Simulation summary

SiS$_{2}$ (Fdd2, #43) by r2SCAN+rVV10 → density ρ 2.16 g/cc, formation energy ΔE$_{cp}$ relative to the most competing phases 14 meV/atom, cohesive energy per atom 4.40 eV/atom; vs measured: SiS2 (Ibam): cohesive energy = 4.21 eV per atom (heats of formation); SiS2 (orthorhombic, Ibam): density = 2.04 g/cm³
Mo$_{3}$GaTe$_{3}$ (P6$_{3}$/m, #176) by DFT (r2SCAN) → density ρ 7.06 g/cc, formation energy ΔE$_{cp}$ relative to the most competing phases 81 meV/atom, cohesive energy per atom 4.01 eV/atom